First-principles data

r2SCAN+rVV10 predicts that a dangling bond of O3≡Si• type near the SiO2/Si0.75Ge0.25(001) interface (Si0.75Ge0.25 strained to Si) (3.6 Å into the amorphous SiO2 from interface 2, total charge 0, reaction: Si• + NH3 → Si-NH2 + H) (remark: one path at one site in one model; the bonds that change differ from those named; an end point may not be fully relaxed; not checked against measurements) has a transition-state energy, ETS, with the bare neutral dangling bond and NH3 in the gas phase as the energy zero of -0.34 eV.